* Hg₂Re₂O₇ (space group Fd3̄m): GGA-PBE net spin moment 0.11 Bohr magnetons per atom
* NaCrSe2 (space group R-3m): GGA-PBEsol (remark: doubtful) orientationally averaged effective hole mass (harmonic average) 2.978 m0
* HfSi5C6 (space group P3m1): GFN1-xTB (tight binding) (remark: doubtful) orientationally averaged effective hole mass (harmonic average) 2.015 m0
* SnSi₅ (space group P3m1), on the lattice of GeSi5: PET-OMat-S (machine-learned potential) bulk modulus K 103 GPa